Calculated properties

Within optB86b-vdW, a 4-layer stack of WSi2N4 in AbBcBbA BcCaCcB CaAbAaC BcCaCcB stacking (sites lettered from the bottom, anions in capitals) (remark: not checked against measurements) is found to have a vertical distance between the adjacent surface atomic planes of layers 1 and 2, counted from the bottom of 2.988 Å, a vertical distance between the adjacent surface atomic planes of layers 2 and 3, counted from the bottom of 2.989 Å and a vertical distance between the adjacent surface atomic planes of layers 3 and 4, counted from the bottom of 2.988 Å.

a 4-layer stack of GaS in AbbA CaaC AbbA BccB stacking (sites lettered from the bottom, anions in capitals) was studied in DFT-LDA (remark: not checked against measurements), where its vertical distance between the adjacent surface atomic planes of layers 1 and 2, counted from the bottom equals 3.016 Å, its vertical distance between the adjacent surface atomic planes of layers 2 and 3, counted from the bottom equals 3.013 Å and its vertical distance between the adjacent surface atomic planes of layers 3 and 4, counted from the bottom equals 3.016 Å.

4-layer GaSe with AbbA CaaC AccA CaaC stacking (atomic planes listed from the bottom, A/B/C for anions and a/b/c for cations) was studied in DFT-LDA (remark: not checked against measurements), where its vertical distance between the adjacent surface atomic planes of layers 1 and 2, counted from the bottom equals 3.097 Å, its vertical distance between the adjacent surface atomic planes of layers 2 and 3, counted from the bottom equals 3.143 Å and its vertical distance between the adjacent surface atomic planes of layers 3 and 4, counted from the bottom equals 3.144 Å.

a 5-layer stack of InSe in AbbA BccB AbbA CaaC AbbA stacking (atomic planes listed from the bottom, A/B/C for anions and a/b/c for cations) was studied in optB86b-vdW (remark: not checked against measurements; sensitive to the choice of valence shells), where its vertical distance between the adjacent surface atomic planes of layers 1 and 2, counted from the bottom equals 3.012 Å, its vertical distance between the adjacent surface atomic planes of layers 2 and 3, counted from the bottom equals 3.010 Å, its vertical distance between the adjacent surface atomic planes of layers 3 and 4, counted from the bottom equals 3.011 Å and its vertical distance between the adjacent surface atomic planes of layers 4 and 5, counted from the bottom equals 3.013 Å.

an AbA–BcB–AbA–CaC–AbA–BcB-stacked 6-layer MoS2 slab (atomic planes listed from the bottom, A/B/C for anions and a/b/c for cations) was studied in optB86b-vdW (remark: not checked against measurements), where its vertical distance between the adjacent surface atomic planes of layers 1 and 2, counted from the bottom equals 3.037 Å, its vertical distance between the adjacent surface atomic planes of layers 2 and 3, counted from the bottom equals 3.035 Å, its vertical distance between the adjacent surface atomic planes of layers 3 and 4, counted from the bottom equals 3.036 Å, its vertical distance between the adjacent surface atomic planes of layers 4 and 5, counted from the bottom equals 3.036 Å and its vertical distance between the adjacent surface atomic planes of layers 5 and 6, counted from the bottom equals 3.038 Å.